DFT results

DFT (LDA) predicts that the (100) facet of CoSn₂ (No. 140) (slab thickness = 12.6 Å) has a surface formation energy of 1.04 J m⁻².
DFT (PBEsol) predicts that the (100) surface of HfPd4Au4 (I4/mmm) (8.6 Å film) has a WF of 4.79 eV.
DFT (r2SCAN) predicts that the (11-20) surface of Ti4SnBiN2 (P-6m2) (8.0 Å film) has an average distance from each atom to its closest neighbor of 2.244 Å, a slab thickness d between the centres of the outermost atoms of 7.723 Å and a minimum interatomic distance of 1.975 Å.
hybrid DFT (HSE06) predicts that the (100) surface of Cs2TlSb (Imm2) (9.2 Å film) has a calculated energy gap of 1.14 eV.
hybrid DFT (HSE06) gives a neutral V_Sn center in Rh₂SnY (No. 123) (simulation box of 32 atoms) an average DOS within approximately ±0.4 eV of the Fermi level of 0.303 states/eV per atom.
DFT (r2SCAN) predicts that a (110) slab of HgPt (about 8 Å thick, with manganese in place of the outermost mercury) has a magnetic moment per atom of 1.22 Bohr magnetons per atom.
DFT (PBEsol) predicts that MnNi₄Pd (No. 99) has a c13 of 176.2 GPa, a c33 of 250.3 GPa, a c44 of 123.8 GPa, a largest single-site spin moment (m_max) of 3.375 μB, a Poisson's ratio (Hill) of 0.322 and a polycrystalline longitudinal sound velocity of 5.393 km/s.
r²SCAN+rVV10 predicts that Co₃Mn₂Ni₂Pt (No. 65) (remark: doubtful: it includes the strain energy of another functional's geometry) has a ΔH_f of -0.17 eV/atom.
hybrid DFT (HSE06) gives an As_P center in FrNa₂P (No. 59) (substituted fraction x = 1/8) a calculated widest band gap in the vicinity of the Fermi level of 0.629 eV and a calculated gap between the highest occupied and lowest unoccupied levels of 0.629 eV.
DFT (r2SCAN) gives the (010) surface of LaFe2C2 (Fddd) (8.5 Å film) a calculated energy gap of 0.00 eV.
DFT (r2SCAN) predicts that a W_V center in MgO₄V₂ (No. 141) (substituted fraction x = 1/8) (remark: doubtful: the cells may differ in a second way, such as a distortion that only some of them made, so their differences needn't come from the stated change) has an average DOS within approximately ±0.4 eV of the Fermi level of 0.320 states/eV per atom.
hybrid DFT (HSE06) gives an O_B center in AlB₂ (No. 191) (doped with 2.08% oxygen) an average DOS within approximately ±0.4 eV of the Fermi level of 0.099 states/eV per atom.